Computed values

compound	symmetry	theory	result
As4 Ca3 Cu2 Zn2	P-3m1	r2SCAN meta-GGA	rms thermal displacement of Ca atoms parallel to c at 298 K 0.093 Å; u<sub>rms</sub>,⊥c(Ca, 298 K) 0.096 Å; rms thermal displacement of Cu atoms parallel to c at 298 K 0.113 Å; u<sub>rms</sub>,⊥c(Cu, 298 K) 0.088 Å; rms thermal displacement of Zn atoms parallel to c at 298 K 0.111 Å; u<sub>rms</sub>,⊥c(Zn, 298 K) 0.102 Å
Ba2 Cu2 Hf1 S5	C2/m	r2SCAN meta-GGA	Ba rms displacement from equilibrium along a, ⟨u_a²⟩^(1/2), at 298 K 0.106 Å; u<sub>rms</sub>(Ba) along b at 298 K 0.088 Å; rms thermal displacement of Ba atoms parallel to c at 298 K 0.132 Å; Cu rms displacement from equilibrium along a, ⟨u_a²⟩^(1/2), at 298 K 0.110 Å; u<sub>rms</sub>(Cu) along b at 298 K 0.124 Å; rms thermal displacement of Cu atoms parallel to c at 298 K 0.107 Å
Br1 N1 Sr2	R-3m	r2SCAN meta-GGA	rms thermal displacement of Sr atoms parallel to c at 298 K 0.090 Å; u<sub>rms</sub>,⊥c(Sr, 298 K) 0.092 Å; rms thermal displacement of N atoms parallel to c at 298 K 0.104 Å; u<sub>rms</sub>,⊥c(N, 298 K) 0.096 Å; rms thermal displacement of Br atoms parallel to c at 298 K 0.102 Å; u<sub>rms</sub>,⊥c(Br, 298 K) 0.114 Å
Au4 V1	I4/m	r2SCAN meta-GGA	rms thermal displacement of V atoms parallel to c at 298 K 0.086 Å; u<sub>rms</sub>,⊥c(V, 298 K) 0.088 Å; rms thermal displacement of Au atoms parallel to c at 298 K 0.087 Å; u<sub>rms</sub>,⊥c(Au, 298 K) 0.089 Å
La2 O1 Se2	P2<sub>1</sub>/c	r2SCAN meta-GGA	Se rms displacement from equilibrium along a, ⟨u_a²⟩^(1/2), at 298 K 0.095 Å; u<sub>rms</sub>(Se) along b at 298 K 0.097 Å; rms thermal displacement of Se atoms parallel to c at 298 K 0.095 Å
SrCaFe(PO4)2	P-1	r²SCAN+U	O rms displacement from equilibrium along a, ⟨u_a²⟩^(1/2), at 298 K 0.103 Å; u<sub>rms</sub>(O) along b at 298 K 0.099 Å; rms thermal displacement of O atoms parallel to c at 298 K 0.098 Å
Bi1 O1 Sb1 Sr4	I4mm	r²SCAN+rVV10	rms thermal displacement of Sr atoms parallel to c at 298 K 0.110 Å; u<sub>rms</sub>,⊥c(Sr, 298 K) 0.104 Å; rms thermal displacement of Bi atoms parallel to c at 298 K 0.092 Å; u<sub>rms</sub>,⊥c(Bi, 298 K) 0.102 Å; rms thermal displacement of Sb atoms parallel to c at 298 K 0.093 Å; u<sub>rms</sub>,⊥c(Sb, 298 K) 0.098 Å
Cd1 H1 K2 S4 Sb1	P-1	r²SCAN+rVV10	S rms displacement from equilibrium along a, ⟨u_a²⟩^(1/2), at 298 K 0.158 Å; u<sub>rms</sub>(S) along b at 298 K 0.152 Å; rms thermal displacement of S atoms parallel to c at 298 K 0.148 Å
Ag1 In1 S4 Zn2	I-42m	r2SCAN meta-GGA	rms thermal displacement of S atoms parallel to c at 298 K 0.104 Å; u<sub>rms</sub>,⊥c(S, 298 K) 0.104 Å
Mn3 O8 P2	P2<sub>1</sub>/c	r²SCAN+U	O rms displacement from equilibrium along a, ⟨u_a²⟩^(1/2), at 298 K 0.101 Å; u<sub>rms</sub>(O) along b at 298 K 0.099 Å; rms thermal displacement of O atoms parallel to c at 298 K 0.099 Å
langasite-type Sr<sub>3</sub>Fe<sub>3</sub>TaSi<sub>2</sub>O<sub>14</sub>	-	r²SCAN+U	rms thermal displacement of Sr atoms parallel to c at 298 K 0.090 Å; u<sub>rms</sub>,⊥c(Sr, 298 K) 0.098 Å; rms thermal displacement of Fe atoms parallel to c at 298 K 0.081 Å; u<sub>rms</sub>,⊥c(Fe, 298 K) 0.088 Å; rms thermal displacement of Ta atoms parallel to c at 298 K 0.068 Å; u<sub>rms</sub>,⊥c(Ta, 298 K) 0.087 Å
Cs1 K1 P2 Yb2	P4mm	r²SCAN+rVV10	rms thermal displacement of Cs atoms parallel to c at 298 K 0.139 Å; u<sub>rms</sub>,⊥c(Cs, 298 K) 0.183 Å; rms thermal displacement of K atoms parallel to c at 298 K 0.173 Å; u<sub>rms</sub>,⊥c(K, 298 K) 0.239 Å; rms thermal displacement of Yb atoms parallel to c at 298 K 0.139 Å; u<sub>rms</sub>,⊥c(Yb, 298 K) 0.109 Å
kyawthuite (BiSbO<sub>4</sub>)	C2/c	r2SCAN meta-GGA	O rms displacement from equilibrium along a, ⟨u_a²⟩^(1/2), at 298 K 0.080 Å; u<sub>rms</sub>(O) along b at 298 K 0.082 Å; rms thermal displacement of O atoms parallel to c at 298 K 0.078 Å
Gd1 S3 Sc1	Pnma	r2SCAN meta-GGA	Gd rms displacement from equilibrium along a, ⟨u_a²⟩^(1/2), at 298 K 0.080 Å; u<sub>rms</sub>(Gd) along b at 298 K 0.117 Å; rms thermal displacement of Gd atoms parallel to c at 298 K 0.099 Å; Sc rms displacement from equilibrium along a, ⟨u_a²⟩^(1/2), at 298 K 0.082 Å; u<sub>rms</sub>(Sc) along b at 298 K 0.086 Å; rms thermal displacement of Sc atoms parallel to c at 298 K 0.090 Å
Ba1 Br1 H1 O1	Pnma	r2SCAN meta-GGA	H rms displacement from equilibrium along a, ⟨u_a²⟩^(1/2), at 298 K 0.212 Å; u<sub>rms</sub>(H) along b at 298 K 0.321 Å; rms thermal displacement of H atoms parallel to c at 298 K 0.206 Å; Br rms displacement from equilibrium along a, ⟨u_a²⟩^(1/2), at 298 K 0.141 Å; u<sub>rms</sub>(Br) along b at 298 K 0.154 Å; rms thermal displacement of Br atoms parallel to c at 298 K 0.155 Å
Pt1 Si1 Zr1	Pnma	r2SCAN meta-GGA	Zr rms displacement from equilibrium along a, ⟨u_a²⟩^(1/2), at 298 K 0.057 Å; u<sub>rms</sub>(Zr) along b at 298 K 0.063 Å; rms thermal displacement of Zr atoms parallel to c at 298 K 0.057 Å; Pt rms displacement from equilibrium along a, ⟨u_a²⟩^(1/2), at 298 K 0.063 Å; u<sub>rms</sub>(Pt) along b at 298 K 0.062 Å; rms thermal displacement of Pt atoms parallel to c at 298 K 0.062 Å
Ba2 La1 O6 Pa1	P2<sub>1</sub>/c	r2SCAN meta-GGA	Pa rms displacement from equilibrium along a, ⟨u_a²⟩^(1/2), at 298 K 0.062 Å; u<sub>rms</sub>(Pa) along b at 298 K 0.062 Å; rms thermal displacement of Pa atoms parallel to c at 298 K 0.062 Å; O rms displacement from equilibrium along a, ⟨u_a²⟩^(1/2), at 298 K 0.111 Å; u<sub>rms</sub>(O) along b at 298 K 0.118 Å; rms thermal displacement of O atoms parallel to c at 298 K 0.114 Å
Co1 Fe1 P1	Pnma	r2SCAN meta-GGA	Fe rms displacement from equilibrium along a, ⟨u_a²⟩^(1/2), at 298 K 0.069 Å; u<sub>rms</sub>(Fe) along b at 298 K 0.067 Å; rms thermal displacement of Fe atoms parallel to c at 298 K 0.065 Å; Co rms displacement from equilibrium along a, ⟨u_a²⟩^(1/2), at 298 K 0.059 Å; u<sub>rms</sub>(Co) along b at 298 K 0.056 Å; rms thermal displacement of Co atoms parallel to c at 298 K 0.057 Å
Cd2(SO4)(OH)2	C2/c	r2SCAN meta-GGA	S rms displacement from equilibrium along a, ⟨u_a²⟩^(1/2), at 298 K 0.093 Å; u<sub>rms</sub>(S) along b at 298 K 0.104 Å; rms thermal displacement of S atoms parallel to c at 298 K 0.106 Å; O rms displacement from equilibrium along a, ⟨u_a²⟩^(1/2), at 298 K 0.124 Å; u<sub>rms</sub>(O) along b at 298 K 0.134 Å; rms thermal displacement of O atoms parallel to c at 298 K 0.128 Å
Bi1 S3 Sb1	Pnma	r²SCAN+rVV10	Bi rms displacement from equilibrium along a, ⟨u_a²⟩^(1/2), at 298 K 0.129 Å; u<sub>rms</sub>(Bi) along b at 298 K 0.100 Å; rms thermal displacement of Bi atoms parallel to c at 298 K 0.123 Å; Sb rms displacement from equilibrium along a, ⟨u_a²⟩^(1/2), at 298 K 0.113 Å; u<sub>rms</sub>(Sb) along b at 298 K 0.140 Å; rms thermal displacement of Sb atoms parallel to c at 298 K 0.131 Å
Au1 Cd1 Cs1 S2	Cmme	r²SCAN+rVV10	Cs rms displacement from equilibrium along a, ⟨u_a²⟩^(1/2), at 298 K 0.198 Å; u<sub>rms</sub>(Cs) along b at 298 K 0.154 Å; rms thermal displacement of Cs atoms parallel to c at 298 K 0.151 Å; Cd rms displacement from equilibrium along a, ⟨u_a²⟩^(1/2), at 298 K 0.127 Å; u<sub>rms</sub>(Cd) along b at 298 K 0.143 Å; rms thermal displacement of Cd atoms parallel to c at 298 K 0.181 Å
Cs1 Gd1 S2	R-3m	r²SCAN+rVV10	rms thermal displacement of Cs atoms parallel to c at 298 K 0.114 Å; u<sub>rms</sub>,⊥c(Cs, 298 K) 0.133 Å; rms thermal displacement of Gd atoms parallel to c at 298 K 0.095 Å; u<sub>rms</sub>,⊥c(Gd, 298 K) 0.080 Å; rms thermal displacement of S atoms parallel to c at 298 K 0.095 Å; u<sub>rms</sub>,⊥c(S, 298 K) 0.091 Å
Ba1 F4 H2 O2 Te1	Pmn2<sub>1</sub>	r2SCAN meta-GGA	Ba rms displacement from equilibrium along a, ⟨u_a²⟩^(1/2), at 298 K 0.122 Å; u<sub>rms</sub>(Ba) along b at 298 K 0.111 Å; rms thermal displacement of Ba atoms parallel to c at 298 K 0.123 Å; H rms displacement from equilibrium along a, ⟨u_a²⟩^(1/2), at 298 K 0.173 Å; u<sub>rms</sub>(H) along b at 298 K 0.204 Å; rms thermal displacement of H atoms parallel to c at 298 K 0.177 Å
Sb2 Se1 Te2	R3m	r²SCAN+rVV10	rms thermal displacement of Sb atoms parallel to c at 298 K 0.158 Å; u<sub>rms</sub>,⊥c(Sb, 298 K) 0.129 Å; rms thermal displacement of Te atoms parallel to c at 298 K 0.117 Å; u<sub>rms</sub>,⊥c(Te, 298 K) 0.108 Å; rms thermal displacement of Se atoms parallel to c at 298 K 0.117 Å; u<sub>rms</sub>,⊥c(Se, 298 K) 0.130 Å
Cd1 Te2 Zn1	I-42d	r²SCAN+rVV10	rms thermal displacement of Cd atoms parallel to c at 298 K 0.146 Å; u<sub>rms</sub>,⊥c(Cd, 298 K) 0.140 Å; rms thermal displacement of Zn atoms parallel to c at 298 K 0.130 Å; u<sub>rms</sub>,⊥c(Zn, 298 K) 0.133 Å; rms thermal displacement of Te atoms parallel to c at 298 K 0.117 Å; u<sub>rms</sub>,⊥c(Te, 298 K) 0.117 Å
O9 P2 Sr2 Te1	P-1	r2SCAN meta-GGA	Sr rms displacement from equilibrium along a, ⟨u_a²⟩^(1/2), at 298 K 0.103 Å; u<sub>rms</sub>(Sr) along b at 298 K 0.099 Å; rms thermal displacement of Sr atoms parallel to c at 298 K 0.101 Å; P rms displacement from equilibrium along a, ⟨u_a²⟩^(1/2), at 298 K 0.082 Å; u<sub>rms</sub>(P) along b at 298 K 0.084 Å; rms thermal displacement of P atoms parallel to c at 298 K 0.079 Å
Cu2 Mg1 Nd2	P4/mbm	r2SCAN meta-GGA	rms thermal displacement of Nd atoms parallel to c at 298 K 0.103 Å; u<sub>rms</sub>,⊥c(Nd, 298 K) 0.117 Å; rms thermal displacement of Mg atoms parallel to c at 298 K 0.139 Å; u<sub>rms</sub>,⊥c(Mg, 298 K) 0.122 Å; rms thermal displacement of Cu atoms parallel to c at 298 K 0.121 Å; u<sub>rms</sub>,⊥c(Cu, 298 K) 0.120 Å
Ca2 K1 Rb1 Sb2	P4mm	r²SCAN+rVV10	rms thermal displacement of Rb atoms parallel to c at 298 K 0.151 Å; u<sub>rms</sub>,⊥c(Rb, 298 K) 0.194 Å; rms thermal displacement of K atoms parallel to c at 298 K 0.164 Å; u<sub>rms</sub>,⊥c(K, 298 K) 0.232 Å; rms thermal displacement of Ca atoms parallel to c at 298 K 0.146 Å; u<sub>rms</sub>,⊥c(Ca, 298 K) 0.115 Å
Ba1 Bi2 O4	C2/m	r²SCAN+rVV10	O rms displacement from equilibrium along a, ⟨u_a²⟩^(1/2), at 298 K 0.143 Å; u<sub>rms</sub>(O) along b at 298 K 0.102 Å; rms thermal displacement of O atoms parallel to c at 298 K 0.124 Å
pyroxene SrCoGe<sub>2</sub>O<sub>6</sub>	-	r²SCAN+U	Sr rms displacement from equilibrium along a, ⟨u_a²⟩^(1/2), at 298 K 0.096 Å; u<sub>rms</sub>(Sr) along b at 298 K 0.074 Å; rms thermal displacement of Sr atoms parallel to c at 298 K 0.083 Å; Co rms displacement from equilibrium along a, ⟨u_a²⟩^(1/2), at 298 K 0.081 Å; u<sub>rms</sub>(Co) along b at 298 K 0.076 Å; rms thermal displacement of Co atoms parallel to c at 298 K 0.071 Å
Al1 In2 Sb3	I-4m2	r²SCAN+rVV10	rms thermal displacement of In atoms parallel to c at 298 K 0.121 Å; u<sub>rms</sub>,⊥c(In, 298 K) 0.122 Å; rms thermal displacement of Al atoms parallel to c at 298 K 0.114 Å; u<sub>rms</sub>,⊥c(Al, 298 K) 0.112 Å; rms thermal displacement of Sb atoms parallel to c at 298 K 0.110 Å; u<sub>rms</sub>,⊥c(Sb, 298 K) 0.109 Å
Cr1 Nd1 O1 S2	C2/m	r2SCAN meta-GGA	Nd rms displacement from equilibrium along a, ⟨u_a²⟩^(1/2), at 298 K 0.080 Å; u<sub>rms</sub>(Nd) along b at 298 K 0.062 Å; rms thermal displacement of Nd atoms parallel to c at 298 K 0.069 Å; Cr rms displacement from equilibrium along a, ⟨u_a²⟩^(1/2), at 298 K 0.065 Å; u<sub>rms</sub>(Cr) along b at 298 K 0.068 Å; rms thermal displacement of Cr atoms parallel to c at 298 K 0.071 Å